DFT results

Crystal	Space group	System	Method	Remark	Result	expt.
orthorhombic HfTa$_2$Ir$_3$Zn$_6$	Cmm2	-	DFT-PBEsol	-	average volume per atom 15.0 Å³ per atom	-
rhombohedral Mn$_2$Fe$_3$GaS$_8$	R$\bar{3}$m	-	DFT-PBEsol	-	density 4.545 g cm⁻³; mean nearest-neighbour distance 2.263 angstrom; unit-cell parameter a 6.711 angstrom; c 16.96 angstrom; mean bond length between the Fe site and its 6 nearest neighbours 2.250 angstrom	-
trigonal ordered WS$_{0.5}$SeTe$_{0.5}$	P3m1	-0.8% equibiaxial strain in (0001)	rev-vdW-DF2	-	average volume per atom 20.8 Å³ per atom	-
tetragonal CsNa$_2$SbSe$_4$	I$\bar{4}$2m	+0.8% [100] uniaxial strain	hybrid DFT (HSE06)	-	calculated bandgap energy 2.73 eV	-
rhombohedral Hf$_5$Sc$_2$N$_3$	R$\bar{3}$m	-	DFT (r2SCAN)	-	density 10.44 g cm⁻³; mean nearest-neighbour distance 2.440 angstrom; unit-cell parameter a 3.209 angstrom; c 54.82 angstrom; mean bond length between the Sc site and its 12 nearest neighbours 3.209 angstrom	-
cubic Fe$_3$Cu	Pm$\bar{3}$m	-	DFT (LDA)	-	electronic DOS in a window of about ±0.2 eV centered on the Fermi energy 0.918 states/eV per atom; average v$_F$ 3.038 10⁵ m/s; spin polarisation in the vicinity of the Fermi level 11.21 %; maximum site-projected spin moment 1.722 μB	-
hexagonal HfPdBi	P$\bar{6}$2m	-	AM05	-	average volume per atom 20.6 Å³ per atom	-
monoclinic ordered BaPdSe$_{0.5}$S$_{1.5}$	C2	-	DFT-PBEsol	-	calculated bandgap energy 0.18 eV	-
trigonal Mg$_2$Hg$_3$ZnS$_6$	P3m1	under 0.5 GPa	EV93	-	orientationally averaged effective hole mass (harmonic average) 0.473 m_e	-
9R-ZnS	-	-	PBE0	-	calculated bandgap energy 4.10 eV	ZnS (phase not stated): band gap = 3.7 eV (0 K)
tetragonal EuCu$_2$Si$_2$	I4/mmm	-	PBEsol+SOC	-	electronic DOS in a window of about ±0.2 eV centered on the Fermi energy 1.259 states/eV per atom; maximum site-projected spin moment 6.333 μB; largest orbital moment magnitude on any atom 0.574 μB	-
rhombohedral CuAgIrBr$_6$	R3	+2.4% equibiaxial strain in (0001)	r²SCAN+D3(BJ)-ATM	doubtful: the smearing may have much effect on the result	spin polarisation in the vicinity of the Fermi level -73.27 %; maximum site-projected spin moment 0.374 μB	-